DFT results

When KHBr2 (I4/mcm, No. 140) is calculated with rSCAN, the effective mass of electrons is 0.35 mₑ. When TaRe2Se4Te2 (P3m1, No. 156) is calculated with r2SCAN+D3(BJ), the near-Fermi-level density of states (DOS, window half-width ≈ 0.2 eV) is 0.786 states/eV per atom. We ran SevenNet-l3i5 (machine-learned potential) on B1 ZnO and found that its Hill-averaged shear modulus G_H is 60.03 GPa, its modulus of elasticity (Hill average) is 161.3 GPa, its C11 is 227.9 GPa, its C12 is 143.5 GPa, its C44 is 76.05 GPa and its Poisson's ratio (Voigt–Reuss–Hill average) is 0.343. Experiment gives ZnO (P63mc) a Young's modulus of 123 GPa (298 K, isotropic average from single-crystal elastic constants). Experiment gives ZnO (wurtzite, P63mc) a shear modulus of 46 GPa (single crystal, average computed from measured stiffnesses) and a Poisson's ratio of 0.35 (Voigt average from measured single-crystal stiffnesses). When full-Heusler MnCo2Sn (ε_[110] = +3%, uniaxial) is calculated with r2SCAN, the magnetic moment per atom is 1.3 μ_B/atom. As measured, unstrained MnCo2Sn (Fm-3m) has a saturation moment per atom of 1.24 μB (low temperature compared to Tc, SQUID magnetometry). When HfTiW2Si2 (Amm2, No. 38) is calculated with r2SCAN, the near-Fermi-level density of states (DOS, window half-width ≈ 0.2 eV) is 0.494 states/eV per atom. When SrCuSeF (P4/nmm, No. 129) is calculated with r2SCAN, the ΔH_f is -2.3 eV/atom. When BaWSe3 (Pm-3m, No. 221) is calculated with r2SCAN-L, the calculated energy band gap is 0.0 eV. When CsRbLaRuO6 (F-43m, No. 216) is calculated with SCAN+rVV10, the atomic volume is 16 Å3/atom. We ran PBEsol on Sn2GeSeTe2 (P3m1, No. 156) (remark: doubtful: the gap is so narrow that the bands may be inverted) and found that its hole eff. mass (directional harmonic avg.) is 0.110 mₑ. We ran LDA on L12 PdCu3 (Pm-3m) (remark: doubtful: the k-mesh, or the interpolation on it, may be too coarse) and found that its near-Fermi-level density of states (DOS, window half-width ≈ 0.2 eV) is 0.394 states/eV per atom and its average electron speed at the Fermi level is 6.786 10⁵ m/s. We ran HSE06 on CoAg (R-3m, No. 166) (at a pressure of 8 GPa) and found that its near-Fermi-level density of states (DOS, window half-width ≈ 0.2 eV) is 0.438 states/eV per atom, its spin polarization P close to the Fermi level is -52.59 % and its max. atomic spin moment m_s is 2.168 μ_B. When BaCaSbH (P6_3mc, No. 186) is calculated with HLE17, the effective mass of electrons is 1.28 mₑ. When In3AlP3As (P3m1, No. 156) ((0001)-plane biaxial strain: -0.75%) is calculated with DD-r2SCANH, the calculated direct band gap is 1.511 eV. We ran SevenNet-0 (machine-learned potential) on ZnAl4P4S (R3m, No. 160) and found that its ΔH_f is -0.7 eV/atom. When MgLaNO (Pca2_1, No. 29) is calculated with mBJ (remark: doubtful), the hole eff. mass (directional harmonic avg.) is 0.929 mₑ. We ran MACE-MPA-0 (machine-learned potential) on Au3Ag2Zn (Cmmm, No. 65) and found that its atomic volume is 17 Å3/atom. When AlAs (Cmcm, No. 63) is calculated with vdW-DF2 (remark: doubtful), the near-Fermi-level density of states (DOS, window half-width ≈ 0.2 eV) is 0.547 states/eV per atom and the average electron speed at the Fermi level is 5.028 10⁵ m/s. We ran PET-OMAD-S (machine-learned potential) on Ag5Cd4 (I4/mmm, No. 139) (remark: without LO-TO splitting) and found that its highest-frequency Γ mode without LO–TO splitting is 152 cm-1. We ran PET-MAD-S 1.6 (machine-learned potential) on WTa2Al8 (C2/m) (-2% uniaxial strain along [001]) and found that its atomic volume is 15 Å3/atom. We ran SevenNet-l3i5 (machine-learned potential) on Hf2Mn3Fe (R-3m, No. 166) (remark: without LO-TO splitting) and found that its highest-frequency Γ mode without LO–TO splitting is 268 cm-1. When AuCu2Ag (I-4m2, No. 119) is calculated with HSE06, the atomic volume is 15 Å3/atom. We ran MACE-MPA-0 (machine-learned potential) on Sr5O4Se (C2/m, No. 12) (remark: without LO-TO splitting) and found that its highest-frequency Γ mode without LO–TO splitting is 372 cm-1. We ran PET-MAD-S 1.6 (machine-learned potential) on AgAuCu4 (C2/m) and found that its atomic volume is 14 Å3/atom. We ran r2SCAN on MnFe2CoNi2 (Pmmm, No. 47) (constrained to the MnFe2PtNi2 lattice) and found that its magnetic moment per atom is 2.1 μ_B/atom. We ran PBEsol+DMFT on Ru7Ir (I4/mmm, No. 139) and found that its largest paramagnetic-state d-shell local moment at long times is 0.126 μ_B, its largest instantaneous d-shell magnetic moment is 1.591 μ_B and its m*/m_band is 1.187. We ran LDA on Fe3IrSi4 (R3) (remark: doubtful: it includes the strain energy of another functional's geometry) and found that its ΔH_f is -0.7 eV/atom. When C18H22P2O4 (P-1, No. 2) is calculated with B3PW91, the calculated energy band gap is 4.5 eV. When BaSrLaFeO6 (F-43m, No. 216) is calculated with HSE06 (remark: not the ground state), the magnetic moment per atom is 0.3 μ_B/atom. When RbNa3Ga4H4 (Pm) is calculated with r2SCAN (remark: doubtful), the atomic volume is 20 Å3/atom. We ran PBEsol on Cs4MoS4 (P-43m, No. 215) (constrained to the Rb4MoS4 lattice) and found that its magnetic moment per atom is 0.2 μ_B/atom. We ran r2SCAN on NaLi3O4 (P1, No. 1) (P1 site ordering) (remark: doubtful) and found that its hole eff. mass (directional harmonic avg.) is 2.975 mₑ. We ran r2SCAN on V2CrMo3Mn6 (I4mm) (at 4.5 GPa) and found that its calculated energy band gap is 0.0 eV.